Within DFT-r2SCAN, trigonal I7 Mn3 Se1 in P3m1 is found to have a Curie point temperature of 369 K, a mean-field transition temperature TMF of 420 K, a Curie-Weiss temperature θCW of 420 K, a bandwidth of the spin-wave dispersion of 79 meV, a spin-wave stiffness of 558 meV Å² and an exchange stiffness constant of 7.6 pJ/m.
cubic Cr-Mn compound CrMn in Pm3̄m was studied in DFT-r2SCAN, where its Curie point temperature equals 1610 K.